Simulation summary

With LAK on r²SCAN geometries, we obtain for a Zn atom (bonded to 4 O; to 5 O without the defect; 2.24 Å from the defect) at an O vacancy (charge 0; the missing O was bonded to 2 In and 1 Zn; nearest metals In at 1.6 Å, In at 1.7 Å, Zn at 2.2 Å, Ga at 3.2 Å and Zn at 3.3 Å) in a-InGaZnO₄ at a low density of 5.24 g/cm³ (remark: such values missed their lab check; a learned potential made the glass) a zinc-67 quadrupolar coupling C_Q of 26.0 MHz.